TiPtGe (P4/nmm, no. 129) by PET-OMat-S (machine-learned potential) -> relative energy E$_{rel}$ (reference: F$\bar{4}$3m ordering) 305.4 meV atom⁻¹
Ti$_3$Mo$_5$ (Im$\bar{3}$m, no. 229) by HSE -> density of electronic states g(E) within roughly 0.2 eV on either side of the Fermi level 1.100 states/eV per atom
Mo$_3$SSe$_5$ (Cm, no. 8), +0.75% isotropic strain within the (001) plane by rev-vdW-DF2 -> volume 20.3 A^3/atom
GeBi2Sb2Te7 (P-3m1) by LDA -> reciprocal of the direction-averaged inverse hole effective mass 0.112 m_e, arithmetic mean of the Voigt and Reuss shear moduli 29.15 GPa, isotropic Young's modulus in the Voigt–Reuss–Hill (VRH) scheme 71.60 GPa, c$_{11}$ 89.55 GPa, c$_{12}$ 20.03 GPa
Sr$_2$FeZnO$_6$ (Fm$\bar{3}$m, no. 225), under 9 GPa pressure by r²SCAN+SOC -> density of electronic states g(E) within roughly 0.2 eV on either side of the Fermi level 0.421 states/eV per atom, largest single-site spin moment (m$_{max}$) 2.454 μB, maximum absolute m$_{orb}$ over all atomic sites 0.003 μB
Ga$_8$P$_7$Sb (I$\bar{4}$2m, no. 121) by HSE -> calculated bandgap 1.90 eV
Ag4WO5 (I4/m) by HSE -> calculated bandgap 0.81 eV
K$_4$CuCl$_5$ (R3m, no. 160) by r²SCAN -> m$_e$* 0.66 m_e
MoIrCu$_2$Al$_2$ (Fmm2, no. 42) by PET-OMat-S (machine-learned potential) (remark: without LO-TO splitting) -> ω$_{max}$(Γ) 359 cm^-1
K$_2$LiMnH$_6$ (P$\bar{3}$m1, no. 164) by LDA -> lowest optical-branch frequency at the BZ center (negative for an imaginary mode) 84.40 cm^-1
Na$_2$MnSiSe$_4$ (P$\bar{4}$, no. 81) by evGW0@r²SCAN -> calculated bandgap 3.34 eV
C$_6$H$_8$P$_2$ (P2$_1$/c, no. 14) by r²SCAN+D4 -> m$_e$* 0.50 m_e